According to PBEsol+DMFT, VTa₄N₅ (P-6m2) has a largest long-lived d-shell local moment in the paramagnetic state of 0.000 μ_B and a largest unscreened (instantaneous) d-shell local moment of 1.685 μ_B.

At the PET-OMAD-S (machine-learned potential) level, BaAg3In4 (P4/mmm) shows a bulk modulus B0 of 52 GPa.

At the r2SCANh level, a Hg_Cd center (site 5 of 6) in ordered CdS₀.₅Se₀.₅ (Pmm2) (1 in 16) shows a calculated largest spacing between adjacent energy levels near the Fermi level of 1.600 eV and a calculated occupied-unoccupied gap of 1.600 eV.

At the MS1 level, Mg2GeSiAs4 (I-4) shows a hole effective mass (harmonic mean over directions) of 0.260 mₑ.

At the MS2 level, SnPtSc (P-62m) shows a density of states within about 0.4 eV of the Fermi energy of 0.312 states/eV per atom.

According to r²SCAN, a Cl_S center (site 3 of 3) in AlLa₃MgS₇ (P6₃) (1 in 14) has a calculated largest spacing between adjacent energy levels near the Fermi level of 2.656 eV and a calculated occupied-unoccupied gap of 0.000 eV.

According to r2SCAN+SOC, Cs2TaCl4I2 (I4/mmm) has an E_form of -1.7 eV/atom.

According to HSE, a (100)-oriented slab of In₃Pd₂ (about 11 Å thick, with Tl for the outermost In) has a work function Φ of 4.3 eV.

According to HSE12s, a (11-20)-oriented slab of HfYP₂ (about 8 Å thick (on the ordered crystal's own axes), with Lu for the outermost Y) has a density of states within about 0.2 eV of the Fermi energy of 0.346 states/eV per atom.

At the DFT-LDA level, a neutral Zr vacancy in ZrMoS2Te2 (P3m1) (24-atom cell, from the pure elements) (remark: doubtful: it includes the strain energy of another functional's geometry) shows an E_form of 4.1 eV.

At the HSE level, a Nb_Hf center in HfMnF₆ (Fm-3m) (1 in 4) shows a calculated largest spacing between adjacent energy levels near the Fermi level of 2.077 eV, a calculated occupied-unoccupied gap of 2.053 eV, a net spin magnetic moment per cell of 21 μ_B and a maximum local spin moment of 4.665 μ_B.

According to SevenNet-0 (machine-learned potential), PtZnLa₂O₆ (R-3) has a bulk modulus B0 of 145 GPa.

At the DFT-LDA level, a (110)-oriented La₆CN₂ surface (P-1) (9.2 Å film) (remark: doubtful: it includes the strain energy of another functional's geometry) shows an E_surf of 0.9 J/m^2.

At the HISS level, a (11-20)-oriented AlZnAsS surface (R3m) (7.8 Å film) shows a calculated band gap of 3.1 eV.

At the r²SCAN level, ordered Pd₃Al₀.₅In₀.₅ (Fm-3m) shows an average volume per atom of 15 Å³/atom.

According to HSE, Ge substituting for Si (next to 2 Si) in Y3Si4 (Cmcm) (1 in 16) (remark: doubtful: it includes the strain energy of another functional's geometry) has a substitution energy of -0.1 eV.

According to PBEsol+SOC, AlCo₃Zr₂ (P6₃/mmc) has a density of states within about 0.4 eV of the Fermi energy of 0.979 states/eV per atom.

According to r²SCAN, a neutral V_P center (site 2 of 3) in ordered GaP₀.₇₅Sb₀.₂₅ (R3m) (32-atom cell, from the pure elements) (remark: doubtful) has an E_form of 3.4 eV.

According to r²SCAN, a neutral V_Ga center (site 5 of 6) in Ga₆N₅As (Cm) (24-atom cell) (remark: doubtful: a label or description may not fit the structure that was computed) has a density of states within about 0.4 eV of the Fermi energy of 0.118 states/eV per atom.

According to r²SCAN, a neutral Al vacancy in BaLaAl2Ge2 (P-3m1) (54-atom cell) (remark: doubtful: the cells may differ in a second way, such as a distortion that only some of them made, so their differences needn't come from the stated change) has a density of states within about 0.4 eV of the Fermi energy of 0.417 states/eV per atom.

At the r²SCAN level, the (010) surface of IrCo (Pnma) (8.4 Å film) shows an average distance from each atom to its closest neighbor of 2.542 Å, a slab thickness between the outermost nuclei of 6.280 Å and a minimum interatomic distance of 2.538 Å.

According to rVV10, a neutral Vac_F center (site 3 of 6) in V₂NiF₁₂ (P-1) (45-atom cell) has a net spin magnetic moment per cell of 6.996 μ_B and a maximum local spin moment of 1.674 μ_B.

At the HSE level, Cs4Li4Se3S (Cm) shows a calculated band gap of 2.9 eV.

At the r²SCAN level, ZnAgSc₂ (P4/mmm) shows an a-axis length of 3.380 Å and a length of lattice vector c of 6.709 Å.

According to GGA-PBEsol, Fe substituting for Ni in ZrNi2Si2 (I4/mmm) (1 in 10) has a density of states within about 0.4 eV of the Fermi energy of 0.606 states/eV per atom.

According to GGA-PBEsol, a (010)-oriented TbSeO₃Cl surface (Pnma) (3.5 Å film) has a VBM depth below vacuum of 5.1 eV.

At the HSE level, a neutral V_Te center in a sheet of Li₂TeI₆ (63-atom cell) shows a net spin magnetic moment per cell of 2 μ_B and a maximum local spin moment of 0.242 μ_B.

According to GGA-PBEsol, a Mg_Fe center in FeNaFr₂Cl₆ (Fm-3m) (1 in 4) has a substitution energy of -2.3 eV.

At the PET-OMat-S (machine-learned potential) level, a neutral V_W center (site 2 of 2) in MoW₂TaSe₈ (Cm) (24-atom cell, from the pure elements) (remark: doubtful: it includes the strain energy of another functional's geometry) shows an E_form of 3.7 eV.

According to PET-OMAD-S (machine-learned potential), In substituting for Ag (11-fold site) in YAg6Al4 (P-6m2) (1 in 18) has a substitution energy of 0.4 eV.

At the HSE level, Hg substituting for Al (site 6 of 6) in Ga2Al6N7P (P3m1) (1 in 18) shows a density of states within about 0.4 eV of the Fermi energy of 0.019 states/eV per atom.

At the r²SCAN level, a (100)-oriented PbCs₂Cl₂At₂ surface (I4/mmm) (8.5 Å film) shows an electron affinity χ of 2.6 eV.